Simulation summary

| formula | space group | case | theory | remark | result |
|---|---|---|---|---|---|
| Al₄Sb₃As | P-43m | substitutional selenium impurity at the antimony site, ordered alloy, at the chemical-potential limit that minimizes the defect formation energy, μ_Se = -1.65 eV and μ_Sb = -0.48 eV referenced to the elements | r2SCAN+rVV10 with HSE06 band edges | not checked against measurements | energy of formation for net charge +1 with the electron chemical potential at the VBM -0.33 eV; energy of formation for net charge -1 with the electron chemical potential at the VBM 3.22 eV; formation energy with the Fermi level at midgap 0.38 eV |
| clean Si(111) 2×2, adatom/rest-atom reconstructed | - | surface Si atom (bonded to 3 Si, and to S of the adsorbate; 0.2 Å above the adsorbate-free surface's top heavy atom) beside reacted EtSH (split into C2H5S (on Si) and H (on Si)), coverage = 0.65/nm2 | HSE06 ΔSCF on r2SCAN+rVV10 geometries | its lab check passed, but had no case like this; the real surface's full reconstruction is left out; other products may be lower | Si 2p3/2 binding energy (referenced to the vacuum level of the adsorbate-free surface, calibrated to one measured line) 104.79 eV; E_B(Si 2p3/2) − E_B(substrate Si 2p3/2) 0.69 eV |
| amorphous In-Ga-Zn oxide (In:Ga:Zn = 3:1:2) | - | In atom (bonded to 6 O; 3.73 Å from the defect) at an O vacancy holding one H (charge -1; as H on metal; the missing O was bonded to 3 In and 1 Ga; nearest metals In at 2.0 Å, Ga at 2.1 Å, In at 2.2 Å, In at 2.2 Å and Zn at 3.3 Å) | HSE06 on r2SCAN geometries | such values missed their lab check, which had only other elements; a learned potential made the glass; it may ionize in a larger cell; metals trap two of the electrons, and in HSE06 such forms are almost never as stable as charge +1 | ¹¹⁵In NQCC (C_Q) -431 MHz |
| wurtzite AlN | P63mc | Zr on Al's site next to interstitial H, charge 0, atom: N with 4 Al at 1.91 to 1.95 Å and 1 Zr at 2.92 Å, 2.9 Å from the defect | r2SCAN | - | N Bader charge q (ground state) -2.39 e; change in N Bader charge relative to the perfect crystal 0.01 e |
| RuOF4 adsorbed on Ru(0001) precovered with 7.9 CO per nm² | - | 1.02 nm² cell | RPBE//rev-vdW-DF2 | the same calculation in rev-vdW-DF2 missed its lab check on clean surfaces | binding energy to the surface (negative if bound) -1.09 eV; ΔΔE_ads vs. clean surface (positive = weaker binding) 1.90 eV |
| Ca adatom on a freestanding 2H-WSe₂ monolayer | - | - | r2SCAN+rVV10 | not checked against measurements | binding energy of the free neutral atom to the sheet (positive if bound) 1.05 eV |
| MgCl₂ on PtS₂ in antiparallel AbC CbA stacking | - | site order bottom to top, uppercase = anion, coherently strained layers | HSE06-D3(BJ) on r2SCAN+rVV10 geometries | not checked against measurements | electrostatic potential step Δφ across the slab (vacuum above minus below) 50.5 mV |
| OsAl | Pm-3m | antisite disorder, long-range order parameter 0.00, where 1 is ordered and 0 random, begun with parallel moments, atoms at rest, averaged over directions, two spin channels in parallel | r2SCAN + Kubo-Greenwood on PBEsol geometries | not checked against measurements; run without spin, though such a defect may be magnetic; the lattice partly rebuilt itself on relaxing; a cell changed shape, which a film might not allow; this functional tends to overestimate metals' moments; relaxed without spin | electrical resistivity in the T → 0 limit 203 micro-ohm cm |
| O vacancy in the vicinity of the a-SiO₂/a-ZrO₂ interface | - | a-ZrO₂ side, 4.7 Å from interface 2, site with 2 Zr nearest neighbors | TASK | one site in one model; shallow levels aren't counted; includes a wider rearrangement of the stack; a lower structure may be missing | equilibrium trap charge state with E_F at E_v of a-ZrO₂ 2 e; stable charge state at the CBM of amorphous ZrO₂ 0.00 e |
| attack of HF₂⁻, accompanied by NH₄⁺, that cleaves the Al–N bond of Al(OH)₂(H₂O)-NHAl(OH)₂(H₂O) (a molecular model of AlN) in water | - | with 3 extra waters treated explicitly, 1 mol L⁻¹ preassembled etchant, metal first coordinates the incoming group | r2SCAN-D4/SMD//B3LYP-D4 | this method missed its lab check; the change with temperature is unreliable; the metal has fewer neighbors than in many solids, so may react far more easily than its film; the metal may hold too few waters; ωB97M-V's barriers on metals are below measured ones; forms with a further bridge, which can be much lower, were left out | log10 of the Eyring rate constant per bond (s⁻¹) at 80 °C and 1 M preassociated etchant 6.5 |
| H-covered Ge(001)-2×1 | - | reaction Ga(CH3)3(g) + H* → Ga(CH3)2* + CH4(g) (exchange with a surface group; the two bonds swap partners) at a surface Sn atom next to Ge, 2.56 nm² cell | RPBE//r2SCAN+rVV10 | not checked against measurements | adsorption energy of the reactant before it reacts (negative values mean binding) 0.34 eV; energy of the separated products relative to the separated reactants -0.91 eV; ΔE_rxn from the separated reactants to the adsorbed products, prior to desorption -0.86 eV; desorption energy of the gaseous product -0.06 eV |
| wet-etch step in which aqueous F⁻ breaks the In-N bond of the InN cluster model InF₂(H₂O)-NHIn(OH)₂(H₂O) | - | 3 extra explicit H2O, [etchant] = 1 M, incoming ligand coordinates to the metal first | B3LYP-D4/C-PCM | this method missed its lab check; the metal has fewer neighbors than in many solids, so may react far more easily than its film; the metal may hold too few waters; ωB97M-V's barriers on metals are below measured ones; forms with a further bridge, which can be much lower, were left out | free energy rise between the two structures that determine the ωB97M-V barrier (25 °C) 77.5 kJ mol⁻¹ |